We ran HSE06@PBE on Na2AuP (Cmcm, orthorhombic) (-0.5% uniaxial strain parallel to [001]) and found that its calculated energy gap is 0.8 eV.
We ran r2SCAN+rVV10 on MoTiSe3Te (P2_1/m, monoclinic) (-1% uniaxial strain parallel to [100]) and found that its average DOS within approximately ±0.4 eV of the Fermi level is 0.281 states/eV per atom.
We ran MACE-MPA-0 (machine-learned potential) on BaCaTi2O6 (P4/mmm, tetragonal) (+2.25% uniaxial strain parallel to [100]) and found that its E_strained − E_unstrained is 4.207 meV per atom and its σ (uniaxial, tension positive) is 4.690 GPa.
When FePtPdNi (Pmmm) (+2% biaxial strain in the (001) plane) is calculated with MACE-MPA-0 (machine-learned potential), the E_strained − E_unstrained is 7.300 meV per atom and the ⟨σ∥⟩ (tension positive) is 4.082 GPa.